Calculated properties

Formula, Space group, System, Method, Lowest ω_opt(Γ) (< 0 if imaginary) [cm^-1]
P₂PtSr, P2/m, on the lattice of SrPtAs2, hybrid DFT (HSE06), 76.12
PdY, Cmcm, -, DFT (PBEsol), 93.83